Task: estimate the MACE-MPA-0+D3(BJ) (machine-learned potential) result for HfSSe [Pm] (-0.5% biaxial strain in the (001) plane).
Answer: E(ε) − E(0) 0.540 meV atom⁻¹ and mean in-plane stress σ$_{∥}$ (positive = tensile) -0.778 GPa

Q: What does MACE-MPA-0 (machine-learned potential) give for L10 NiFe [P4/mmm] (+0.5% uniaxial strain along [100])?
A: The E(ε) − E(0) is 0.224 meV atom⁻¹ and the uniaxial stress (tension positive) is 1.242 GPa.

Task: estimate the MACE-MPA-0 (machine-learned potential) result for CoNiPd [P3m1, no. 156] (under biaxial strain of +3% in the (11$\bar{2}$0) plane).
Answer: E(ε) − E(0) 23.09 meV atom⁻¹ and mean in-plane stress σ$_{∥}$ (positive = tensile) 9.301 GPa

Q: What does PET-OMat-S (machine-learned potential) give for AlGaInN$_{3}$ [P3m1, no. 156] (under biaxial strain of +1.5% in the (11$\bar{2}$0) plane, other dimensions fixed)?
A: The E(ε) − E(0) is 6.792 meV atom⁻¹ and the mean in-plane stress σ$_{∥}$ (positive = tensile) is 6.727 GPa.

Task: estimate the rev-vdW-DF2 result for rock-salt lithium hydride (under biaxial strain of -2% in the (001) plane).
Answer: E(ε) − E(0) 2.420 meV atom⁻¹ and mean in-plane stress σ$_{∥}$ (positive = tensile) -2.044 GPa

Q: What does PBEsol give for zinc telluride (under biaxial strain of +1% in the (001) plane)?
A: The E(ε) − E(0) is 0.718 meV atom⁻¹.

Q: What does GFN1-xTB (tight binding) give for Al$_{2}$GaIn$_{2}$P$_{5}$ [Cm, no. 8] (under biaxial strain of +2.25% in the (100) plane, other dimensions fixed)?
A: The E(ε) − E(0) is 11.66 meV atom⁻¹ and the mean in-plane stress σ$_{∥}$ (positive = tensile) is 3.380 GPa.

Task: estimate the PBEsol result for CoO [R3m] (-2% biaxial strain in the (0001) plane) (remark: doubtful).
Answer: E(ε) − E(0) 5.998 meV atom⁻¹

Task: estimate the SevenNet-0 (machine-learned potential) result for monoclinic AsBiIn3P [Pm, No. 6] ((001) biaxial strain, ε = -1.6%).
Answer: E(ε) − E(0) 2.734 meV atom⁻¹ and mean in-plane stress σ$_{∥}$ (positive = tensile) -0.872 GPa

Q: What does GFN1-xTB (tight binding) give for ordered Hf$_{0.25}$Ti$_{0.75}$O$_{2}$ [Cm, no. 8] (under biaxial strain of +2.4% in the (010) plane, other dimensions fixed)?
A: The E(ε) − E(0) is 9.702 meV atom⁻¹ and the mean in-plane stress σ$_{∥}$ (positive = tensile) is 5.208 GPa.

Q: What does PBEsol give for ordered Cd$_{0.5}$Hg$_{0.5}$Se [P$\bar{4}$m2, no. 115] (under biaxial strain of +1% in the (001) plane, other dimensions fixed)?
A: The E(ε) − E(0) is 1.630 meV atom⁻¹ and the mean in-plane stress σ$_{∥}$ (positive = tensile) is 1.032 GPa.

Q: What does PBEsol give for S$_{8}$Sn$_{2}$TiZr [C2/m, no. 12] (under biaxial strain of -1.2% in the (001) plane)?
A: The E(ε) − E(0) is 2.361 meV atom⁻¹ and the mean in-plane stress σ$_{∥}$ (positive = tensile) is -1.222 GPa.